Calculated properties

Ca₂InPt₂ (space group Immm, orthorhombic) | r²SCAN | mass density: 8.621 g/cm3 | mean nearest-neighbour distance: 2.844 Å | lattice parameter along the a axis: 4.439 Å | cell length b: 5.840 Å | lattice parameter c: 8.694 Å | mean bond length between the In site and its 4 nearest neighbours: 2.720 Å
AlAuSr₂ (space group R3m, rhombohedral) | r²SCAN | mass density: 4.603 g/cm3 | mean nearest-neighbour distance: 2.979 Å | lattice parameter along the a axis: 4.539 Å | lattice parameter c: 24.22 Å | mean bond length between the Au site and its 3 nearest neighbours: 2.620 Å
Mo₂NbRh₂W (space group Imm2, orthorhombic) | r²SCAN | mass density: 11.87 g/cm3 | mean nearest-neighbour distance: 2.662 Å | lattice parameter along the a axis: 4.976 Å | cell length b: 5.232 Å | lattice parameter c: 7.251 Å | mean bond length between the Mo site and its 6 nearest neighbours: 2.535 Å
CrAu7 (space group P4/mmm) | PBEsol | mass density: 17.76 g/cm3 | mean nearest-neighbour distance: 2.844 Å | lattice parameter along the a axis: 5.757 Å | lattice parameter c: 4.037 Å | mean bond length between the Au site and its 12 nearest neighbours: 2.873 Å